Rb₂KH₃ in Immm by r2SCAN+rVV10 -> volume 25 Å³ per atom
K₂PtO₂ in Immm by r²SCAN -> volume 16 Å³ per atom
CoRh₂TiO₆ in R3 by r2SCAN+U -> volume 10 Å³ per atom
Cr₂Pd₆Pt in Fmmm by r²SCAN -> volume 15 Å³ per atom
La₂OBr₃ in C2/m by r2SCAN+rVV10 -> volume 28 Å³ per atom
Pd₄CuIn in C2/m by r²SCAN -> volume 15 Å³ per atom
CaCoGe₃ in I4mm by r²SCAN -> volume 18 Å³ per atom
Ba₂Co₂F₁₁ in P3₂ by r2SCAN+U -> volume 15 Å³ per atom